Crystal, Space group, Case, Functional, Remark, Result
rhombohedral Nb3C2, "R-3c, No. 167", "(0001) surface, 10.0 Å thick layer", r2SCAN meta-GGA, -, density of states within about 0.2 eV of the Fermi level 0.609 states/eV per atom
Y4Ag2InGa, R-3m, "(11-20) surface, 7.7 Å film", r2SCAN meta-GGA, -, density of states within about 0.2 eV of the Fermi level 0.687 states/eV per atom
Sc5RhAu4, P4/mmm, "(110) surface, 7.0 Å film", HSE06 hybrid DFT, -, density of states within about 0.2 eV of the Fermi level 0.561 states/eV per atom
cubic Sc2RhZn, "Fm-3m, No. 225", "(110) surface, 11.5 Å thick layer", rMS-RPBEl, doubtful, density of states within about 0.2 eV of the Fermi level 0.684 states/eV per atom
tetragonal Hf4MoGe3, "I4/mcm, No. 140", "(100) surface, 10.4 Å thick layer", HSE06 hybrid DFT, -, density of states within about 0.2 eV of the Fermi level 0.703 states/eV per atom
Pd3AuSn, -, "(001) film, about 9 Å thick (on the ordered crystal's own axes), with In for the outermost Sn", DFT (PBEsol), -, density of states within about 0.2 eV of the Fermi level 0.421 states/eV per atom
PtAu3, -, "(11-20) film, about 7 Å thick ({110} on the underlying cubic axes), with Ni for the outermost Au", r2SCAN meta-GGA, -, density of states within about 0.2 eV of the Fermi level 0.619 states/eV per atom; spin polarisation near the Fermi level -40.17 %; largest spin moment on one atom 1.010 μB
URuGa, P-62m, "(10-10) surface, 11.6 Å film", r2SCAN meta-GGA, -, density of states within about 0.2 eV of the Fermi level 1.062 states/eV per atom; spin polarisation near the Fermi level 26.11 %; largest spin moment on one atom 2.089 μB
rhombohedral Sc2SnN, "R-3m, No. 166", "(11-20) surface, 9.8 Å thick layer", TASK, -, density of states within about 0.2 eV of the Fermi level 0.397 states/eV per atom
tetragonal TaCo4Al5, "P4/mmm, No. 123", "(101) surface, 5.6 Å thick layer", r2SCAN meta-GGA, -, density of states within about 0.2 eV of the Fermi level 0.709 states/eV per atom
MgZr, -, "(001) film, about 10 Å thick ({100} on the underlying cubic axes), with Zn for the outermost Mg", DFT-LDA, -, density of states within about 0.2 eV of the Fermi level 1.215 states/eV per atom
monoclinic LaPtGeSi, "P2_1/m, No. 11", "(110) surface, 9.0 Å thick layer", r²SCAN+D3(BJ)-ATM+SOC, -, density of states within about 0.2 eV of the Fermi level 0.499 states/eV per atom
Sc3Ta2NbC6, -, "(010)-oriented film, thickness ≈ 14 Å, indexed as {11-20} in the underlying hexagonal cell, Y substituted for the outermost Sc", r2SCAN meta-GGA, -, density of states within about 0.2 eV of the Fermi level 0.175 states/eV per atom
LaYIrGa, Amm2, "(010) surface, 8.3 Å film", DFT (PBEsol), -, density of states within about 0.2 eV of the Fermi level 0.881 states/eV per atom
monoclinic La2AlSi, "P2_1/m, No. 11", "(110) surface, 10.0 Å thick layer", HSE06 hybrid DFT, -, density of states within about 0.2 eV of the Fermi level 0.449 states/eV per atom
tetragonal MoCo2Pt, "I-4m2, No. 119", "(100) surface, 3.7 Å thick layer", r2SCAN meta-GGA, "doubtful: the run may have ended in a false, metastable or unconverged electronic or spin state", density of states within about 0.2 eV of the Fermi level 1.007 states/eV per atom; spin polarisation near the Fermi level -29.61 %
cubic indium, "P4_132, No. 213", "(001) surface, 4.0 Å thick layer", WC, -, density of states within about 0.2 eV of the Fermi level 0.425 states/eV per atom
SrCa2MgAu4, R-3m, "(10-10) surface, 7.2 Å film", HSE06 hybrid DFT, doubtful, density of states within about 0.2 eV of the Fermi level 0.447 states/eV per atom
tetragonal Au5Zn4Ge, "P4/mmm, No. 123", -, r2SCAN meta-GGA, -, density of states within about 0.2 eV of the Fermi level 0.228 states/eV per atom
tetragonal BaPt2Ga2, "P4/nmm, No. 129", -, r2SCAN meta-GGA, -, density of states within about 0.2 eV of the Fermi level 0.518 states/eV per atom
tetragonal Ti2RhSi2, "P4/mbm, No. 127", "(100) surface, 6.1 Å thick layer", DFT-LDA, -, density of states within about 0.2 eV of the Fermi level 0.847 states/eV per atom
tetragonal Sc5Zn4Al, "P4/mmm, No. 123", "(110) surface, 9.3 Å thick layer", HSE06 hybrid DFT, -, density of states within about 0.2 eV of the Fermi level 0.858 states/eV per atom
Mn3Si, Pmmn, "(100) surface, 10.2 Å film", DFT (PBEsol), doubtful, density of states within about 0.2 eV of the Fermi level 0.995 states/eV per atom; spin polarisation near the Fermi level -5.44 %; largest spin moment on one atom 2.159 μB
Ag4Zn5, -, "(100)-oriented film, thickness ≈ 8 Å, indexed as {110} in the underlying cubic cell, Cu substituted for the outermost Ag", HSE06 hybrid DFT, -, density of states within about 0.2 eV of the Fermi level 0.257 states/eV per atom
BaCaCu2Si2, P-3m1, -, DFT-LDA, -, density of states within about 0.2 eV of the Fermi level 0.691 states/eV per atom
hexagonal CaCu2Ge, "P6_3/mmc, No. 194", "(10-10) surface, 10.7 Å thick layer", DFT (PBEsol), doubtful, density of states within about 0.2 eV of the Fermi level 0.481 states/eV per atom
Hf2ZnIn, -, "(110)-oriented film, ≈8 Å thick, In → Al substitution at the outermost In sites", HSE06 hybrid DFT, -, density of states within about 0.2 eV of the Fermi level 0.730 states/eV per atom
RuS, P4/nmm, -, rVV10, -, density of states within about 0.2 eV of the Fermi level 0.339 states/eV per atom; mean Fermi velocity 4.661 10⁵ m/s
TaNbWSi6, Fmm2, "(100) surface, 9.2 Å film", BEEF-vdW, -, density of states within about 0.2 eV of the Fermi level 0.395 states/eV per atom
orthorhombic AgCu9, "Cmmm, No. 65", -, r²SCAN+SOC, -, density of states within about 0.2 eV of the Fermi level 0.289 states/eV per atom
orthorhombic Au4CuGa, "Cmmm, No. 65", "(010) surface, 5.4 Å thick layer", vdW-DF3-opt2, -, density of states within about 0.2 eV of the Fermi level 0.357 states/eV per atom
FeCuO, P4/nmm, "sheet, 1 layer", MVS, not the ground state, density of states within about 0.2 eV of the Fermi level 0.662 states/eV per atom; spin polarisation near the Fermi level -72.07 %; largest spin moment on one atom 3.677 μB